We ran DFT (r2SCAN) on K3SrTe [P4/nmm, tetragonal] and found that its rigidity modulus is 4 GPa and its Young modulus is 11 GPa.

When BaCa2Ge3O9 [P-1, triclinic] (temperature: 300) is calculated with DFT (r2SCAN), the c-axis phonon thermal conductivity κph at room temperature (Boltzmann transport equation, r²SCAN meta-GGA) is 2.50 W/(m K).

When MgCoCr4O8 [F-43m, cubic] (temperature: 300) is calculated with r2SCAN+U (remark: without scattering by spins), the lattice thermal conductivity along the most conductive direction at room temperature (BTE, r2SCAN+U) is 49.33 W/(m K), the average κL at room temperature without isotope scattering (r2SCAN+U, phonon BTE) is 49.99 W/(m K), the lattice thermal conductivity along the a axis at room temperature from the Boltzmann transport equation with r2SCAN+U is 49.33 W/(m K), the r2SCAN+U phonon thermal conductivity in the b direction at room temperature from the Boltzmann transport equation is 49.33 W/(m K) and the κL along c at room temperature (r2SCAN+U, phonon BTE) is 49.33 W/(m K).

We ran DFT (r2SCAN) on ScTiTaMoC4 [P63mc, hexagonal] and found that its V/N is 10.9 Å³/atom.

We ran DFT (r2SCAN) on FeCo4Ir [P4/mmm] and found that its largest local moment is 3.03 Bohr magnetons, its magnetisation μ0M is 1.92 T, its magnitude of the spin polarisation P at the Fermi energy is 61 % and its ferromagnetic stabilization energy relative to the lowest competing magnetic order is 43 meV per magnetic atom.

We ran r2SCAN+rVV10 on SbSiSe3 [R-3] and found that its heat of formation is -0.38 eV/atom.

When SrSn2P2 [R-3m, rhombohedral] is calculated with r2SCAN+rVV10, the total magnetic moment per atom is 0.00 Bohr magnetons per atom.

We ran PET-MAD, in a cluster expansion on structures that the potential relaxed and DFT didn't on TiTaRe2 [Fm-3m, cubic] (pair: Ta Ti) and found that its order–disorder transition temperature from an MLIP-based cluster expansion is 200 K, its onset temperature of the fully disordered phase (ML-potential cluster expansion) is 210 K, its proportion of antisites at 1000 K predicted by a cluster expansion of machine learning interatomic potential energies is 50 % and its ordering energy from an MLIP-based cluster expansion is 9 meV per atom.

We ran DFT-PBEsol on hexagonal HfRuP and found that its total magnetic moment per atom is 0.00 Bohr magnetons per atom.

We ran r2SCAN+rVV10 on a (102)-oriented surface of TcF4 [I4/mmm, tetragonal] and found that its surface energy γ is 0.32 J m⁻².

We ran Boltzmann equation in r2SCAN+rVV10 on Cs2Ge2Te5 [C2/c, monoclinic] (temperature: 300) and found that its directionally averaged lattice thermal conductivity κL at room temperature from the r2SCAN phonon BTE is 0.16 W/(m K), its 300 K lattice thermal conductivity (LTC) in the lowest-κ direction from r2SCAN Boltzmann transport calculations is 0.14 W/(m K), its κph anisotropy ratio (max/min, 300 K, r2SCAN-BTE) is 1.46, its mean phonon Γ/ω (r2SCAN+vdW, 300 K) is 7.1 % and its proportion of κ_lat due to interband phonon tunnelling at room temperature (r2SCAN with vdW interactions) is 67 %.

We ran DFT (r2SCAN) on TlRh5S8 [C2/m] and found that its rigidity modulus is 34 GPa and its Young modulus is 90 GPa.